First-principles data

* adsorbed COOH on Ru(10$\bar{1}$5) (cyclopentadienyl precoverage 1.8 nm⁻²), 1.69 nm² cell: rev-vdW-DF2 net QTAIM charge on the adsorbate -0.53 e, change in work function due to adsorption -0.09 eV, highest adsorbate normal-mode frequency (harmonic approximation) 3457 cm^-1
* hexafluorobutadiene adsorbed on GaN(0001), with NH2 on three in four of the top Ga atoms and NH3 on the rest, coverage 0.95 per nm², intact: RPBE-D3//r2SCAN+rVV10 (remark: not checked against measurements; the slab has an unscreened polarization field; at best metastable, as a reacted form is lower in r2SCAN+rVV10) adsorption energy E$_{ads}$ (negative = exothermic) -0.31 eV
* CC(O)CCHO* + O* -> CC(O)CCO* + OH* on Ir (100): optB88-vdW//rev-vdW-DF2 (remark: the same calculation in rev-vdW-DF2 missed its lab check; a much lower path may exist) ΔE‡ from the separately adsorbed reactants 1.40 eV
* amorphous InGaZnO_x (In/Ga/Zn molar ratio 1/4/1), Ga atom (neighbours O at 1.83, 1.89 and 1.91 Å; H at 1.55 Å; nearest metal Zn at 3.12 Å; 1.55 Å from the defect) at an O vacancy with one H 2.5 Å away (charge +1; as H on metal; the missing O was bonded to 3 Ga; the metals nearest to the vacant site are Ga at 1.8 Å, Ga at 2.2 Å, Ga at 2.3 Å, Zn at 2.8 Å and Ga at 3.1 Å): r2SCAN (remark: such values missed their lab check; a learned potential made the glass) ⁷¹Ga NMR quadrupolar coupling parameter C_Q -27.0 MHz, asymmetry η$_Q$ of the quadrupole coupling tensor 0.67
* fluorine-terminated rutile SnO$_2$(110) at 9.3 F nm⁻², reaction Sn* + 4 F* + 4 Si(CH3)3(OCH3)(g) → Sn vacancy + Sn(OCH3)4(g) + 4 SiF(CH3)3(g) at a top Sn atom (originally bonded to 5 O and 1 F), 1.29 nm² cell: rev-vdW-DF2//r2SCAN+rVV10 (remark: r2SCAN+rVV10 missed its lab check on which materials etch; sensitive to the slab's thickness) overall reaction energy, normalised to the number of atoms removed 3.79 eV
* IGZO (InGaZnO$_4$) (P2/m, #10), complex of a tungsten dopant on an indium site and a vacancy on the indium sublattice, Ga and Zn ordered in rows, charge +1, spin 1/2, on the In site with 6 O at a mean 2.19 Å and the In site with 6 O at a mean 2.19 Å, about C1 symmetry, nucleus: In with 6 O at 2.07 to 2.47 Å, 4.05 Å from the atom with the most spin: DD-PBE0 on HSE06 geometries (remark: the isotropic part lacks core polarization) ¹¹⁵In isotropic hyperfine constant -3.92 MHz, ¹¹⁵In anisotropic HF coupling A$_{aniso}$ (A∥ = A$_{iso}$ + 2A_aniso) 0.22 MHz
* single layer of SnS-type PbSe, in a form with no polar shift, on the polar form's lattice: r2SCAN+rVV10 (remark: not checked against measurements; it has no polar well) total-energy difference E − E(polar) 0.00 meV per 4-atom cell
* gaseous Ti(MeCp)H3⁻, doublet, anion of: trihydrido(methylcyclopentadienyl)titanium: ωB97X-D3(BJ) lowest integrated spin density of one terminal H on the central Ti (Hirshfeld partitioning) 0.00, max. Hirshfeld spin on one terminal H atom at the central Ti 0.01
* polar orthorhombic (Pca21) Hf0.5Zr0.5O2 with Mg on 6.25% of the cation sites and compensating vacancies on 3.12% of the O sites, (001) film at 0% biaxial strain, one quasi-random Hf15Zr15Mg2O62 cell, uniform polarization reversal with oxygen crossing the cation planes, through Pbcm: r2SCAN+rVV10 volume per cation site (TS) 32.88 Å³, computed VBM–CBM gap (at the transition state) 3.84 eV
* (110) face of GaAs with no preadsorbed species, etch step *GaCl + HCl(g) → *GaCl-Cl + H (on 1 As), where Cl is shared with Ga (HCl splitting its H-Cl bond; once the site has reacted with 1 HCl), 1.35 nm² cell: r2SCAN+rVV10 (remark: not checked against measurements) E$_{ads}$ of the reactant (negative if bound) -0.76 eV, energy of the product state with respect to the non-interacting reactants -0.34 eV
* aqueous cleavage of the Si-O bond of Si(C$_2$H$_5$)(CH$_3$)$_2$-OSiH$_3$ (a cluster model of a silylated oxide or low-k film) by HF with H$_3$O⁺, 3 further explicit waters, etchant at 1 mol/L, its parts already together, direct path with no adduct: PBE0-D3(BJ)/SMD//B3LYP-D4 (remark: this method missed its lab check) Gibbs energy change ΔG for forming the prereaction complex from the separated reactants at 25 °C 25.6 kJ mol⁻¹, free energy of activation for Si–F bond formation with Si–O bond cleavage and 3 hydrogen transfers at 25 °C, measured from the isolated reactants 87.1 kJ mol⁻¹, G$_{rel}$ of the product complex (25 °C, reference: infinitely separated reactants) 10.0 kJ mol⁻¹
* reaction Mo(CH2CHCH2)Cp(CO)2* → Mo(CH2CHCH)Cp(CO)2* + H* on Mo(110) precovered with 9.1 CO per nm², 1.75 nm² cell: r2SCAN+rVV10//rev-vdW-DF2 (remark: the same calculation in rev-vdW-DF2 missed its lab check on clean surfaces' barriers) activation energy from the adsorbed reactant 0.54 eV, transition-state destabilisation relative to the clean surface, both energies referenced to the gas (positive = less stable) 1.98 eV